First-principles data

Within r²SCAN+U, yttrium vanadium fluoride (YVF7) (P21/c) is found to have an average on-site force constant of Y of 252 N/m, an average on-site force constant of V of 551 N/m and an average on-site force constant of F of 132 N/m.
Within HSE06, Ca2VO4 (Pbam) is found to have an electronic contribution to the dielectric constant of 4.16, a refractive index of 2.04, a birefringence of 0.165, a below-bandgap Fresnel reflectance of 0.117 and an electronic polarisability of 10.2 Å³ per formula unit.